Computed values

| Compound | Symmetry | Case | Functional | Remark | E_form [eV] |
|---|---|---|---|---|---|
| Ir₃Mo₂B₅ | Imm2, #44 | neutral Va(B) defect (site 3 of 3), relative to the pure elements, supercell of 50 atoms | r2SCAN | - | 2.55 |
| SnNi₈Sc₃ | Cm, #8 | neutral Sc(Ni) defect (site 2 of 4), relative to the pure elements, supercell of 36 atoms | PBEsol | - | 1.29 |
| Pt₃Mo₇W₂ | Pm, #6 | neutral Pt(W) defect, relative to the pure elements, supercell of 24 atoms | r2SCAN | doubtful: it includes the strain energy of another functional's geometry | -0.95 |
| Zn₃MgCa₂ | P6₃/mmc, #194 | neutral Zn(Ca) defect, relative to the pure elements, supercell of 36 atoms | PBEsol | - | 0.72 |
| Sc4Cu2ZnAl | R-3m | neutral Zn vacancy, 32-atom cell, from the pure elements | N12 | doubtful: it includes the strain energy of another functional's geometry | 1.36 |
| double perovskite RuLa₂LiO₆ | - | neutral Va(La) defect, relative to the pure elements, supercell of 40 atoms | HSE06 | not the ground state; doubtful: it includes the strain energy of another functional's geometry | 12.66 |
| GaRh₂CaGe | I4mm, #107 | neutral Va(Rh) defect, relative to the pure elements, supercell of 25 atoms | r2SCAN | - | 2.15 |
| Mo₃WSe₆Te₂ | Imm2, #44 | neutral Va(Se) defect (site 2 of 3), relative to the pure elements, supercell of 24 atoms | rev-vdW-DF2 | doubtful: it includes the strain energy of another functional's geometry | 3.18 |